Simulation summary

compound & space group & case & functional & remark & result & lab value \\
\hline
Ruddlesden–Popper Sr$_{3}$V$_{2}$O$_{7}$ & - & uniaxial [100] strain of +1.2% & GGA-PBEsol & doubtful & volume per atom 12.1 Å^3/atom & - \\
NiCuAl$_{2}$ & P4/mmm & (001) in-plane biaxial strain of +1% & TM & - & volume per atom 12.3 Å^3/atom & - \\
Al$_{3}$B$_{5}$P$_{5}$As$_{3}$ & P3m1 & - & GGA-PBEsol & - & density of states within about 0.4 eV of the Fermi energy 0.120 states/eV per atom & - \\
VNi$_{2}$Si$_{3}$ & P$\bar{4}$m2 & - & SevenNet-l3i5 (machine-learned potential) & - & volume per atom 13.3 Å^3/atom & - \\
orthorhombic LuNiO$_{3}$ & - & - & r²SCAN & - & longest Ni bond length in the first coordination shell 1.989 Å & - \\
CuSnSb$_{2}$ & I$\bar{4}$2d & pressure: 4.5 GPa & r²SCAN & - & volume per atom 27.5 Å^3/atom & - \\
Ga$_{4}$AlInN$_{6}$ & R3 & (11$\bar{2}$0) in-plane biaxial strain of +1% & GFN1-xTB (tight binding) & - & strain energy per atom 1.548 meV atom⁻¹; average in-plane stress (tensile positive) 1.813 GPa & - \\
Mn$_{3}$Ge & Pm$\bar{3}$m & uniaxial [001] strain of -1.5% & r²SCAN & - & magnetic moment 2.29 μB/atom & unstrained Mn3Ge (D0_22, I4/mmm): saturation moment per atom 0.23 μB (298 K, composition Mn3.4Ge) \\
AlAsSiS & P3m1 & (0001) in-plane biaxial strain of +0.5% & HSE06+D3 & - & cell parameter a 3.646 Å; lattice parameter c 7.991 Å; mass density 2.925 g/cm^3; average nearest-neighbor distance 2.344 Å; shortest Al–X distance (X in the first shell) 2.317 Å; longest Al bond length in the first coordination shell 2.425 Å & - \\
PbHfSiO$_{5}$ & C2/c & (100) in-plane biaxial strain of +1.5% & HSE & - & theoretical direct band gap 4.919 eV; hole effective mass (harmonic mean over directions) 1.300 m₀ & - \\
Ga$_{8}$TeSe$_{4}$S$_{3}$ & P3m1 & (0001) in-plane biaxial strain of -2.4% & rev-vdW-DF2 & - & strain energy per atom 10.82 meV atom⁻¹; average in-plane stress (tensile positive) -2.963 GPa & - \\
MoF$_{6}$ & Pnma & uniaxial [001] strain of +0.75% & HSE06+D3(BJ) & - & theoretical energy band gap 5.78 eV & - \\
Au4In3Sn3 & P2/c & - & HISS & - & theoretical energy band gap 0.00 eV & - \\
NiAl$_{2}$ & C2/m & (100) in-plane biaxial strain of +1.5% & GGA-PBEsol & - & volume per atom 13.6 Å^3/atom & - \\
Fe$_{3}$Ir$_{3}$Co$_{8}$ & Cmmm & uniaxial [010] strain of -3% & r²SCAN & doubtful & strain energy per atom 4.629 meV atom⁻¹; uniaxial stress σ (positive in tension) -3.692 GPa & - \\
ScHf$_{2}$NbO$_{8}$ & I$\bar{4}$m2 & - & MACE-MPA-0+D3(BJ) (machine-learned potential) & - & formation enthalpy -3.21 eV/atom & - \\